Calculated properties

When a neutral Ir-on-Ca antisite in CaIrSn3 [I4mm] (25-atom cell) is calculated with r²SCAN, the N(E) within ~0.4 eV of EF is 0.412 states/eV per atom. When BaCrP2O7 [P-1] is calculated with GGA-PBEsol, the maximum spin magnetic moment on a single atom is 3.204 μB. When the (100) surface of Mn2Fe5Co [I4mm] (5.9 Å film) is calculated with GGA-PBEsol, the N(E) within ~0.2 eV of EF is 1.390 states/eV per atom, the degree of spin polarisation around EF is 16.09 % and the maximum spin magnetic moment on a single atom is 2.565 μB. When TaW3 (010) [Immm] (4.5 Å slab) is calculated with HSE, the E_vac − EF is 4.72 eV. When a neutral O interstitial in Zn2In3AlO8 [R-3m] (28-atom cell, from the pure elements) is calculated with HSE, the formation energy is 1.89 eV. We ran AM05 on Co2NiAg (110) [P4mm] (5.5 Å slab) and found that its E_vac − EF is 4.38 eV. We ran GGA-PBEsol on Hf2TaIr (110) [P4/mmm] (9.2 Å slab) and found that its E_vac − EF is 4.20 eV. We ran vdW-DF-cx on Au4Cu (100) [I4/m] (9.6 Å slab) (remark: doubtful: it includes the strain energy of another functional's geometry) and found that its γ_surf is 1.76 J m-2. As measured, Cu0.2Au0.8 (alloy) has a mean surface energy of 1.14 J/m² (1123 K). When Y2BiSbO6 [R3] is calculated with r²SCAN, the formation enthalpy is -2.61 eV/atom. We ran r²SCAN on ordered Sn0.1Ge0.1Si0.8 [Cm] and found that its formation enthalpy is 0.05 eV/atom. We ran OFR2 on NbPd12Sn3 [P4/mmm] and found that its N(E) within ~0.4 eV of EF is 0.378 states/eV per atom. When I substituting for Te (site 2 of 7) in CdZn7SeTe7 [P1] (1 in 14) is calculated with r²SCAN, the cell parameter a is 4.365 Å, the b lattice parameter is 8.338 Å, the unit-cell parameter c is 13.46 Å, the ⟨d⟩ from the doped site to its 4 NNs is 2.914 Å and the relative change in mean atomic volume is 1.591 %.